At the HSE06 hybrid DFT level, a tetragonal ordered Ta2W0.5Mo2.5(110) slab [P4/mmm, no. 123] (thickness t = 9.0 Å) shows a calculated energy band gap of 0.00 eV.
According to AM05, orthorhombic ordered In0.5Ga0.5P0.5As0.5 [P222_1, no. 17] has a calculated energy band gap of 0.36 eV.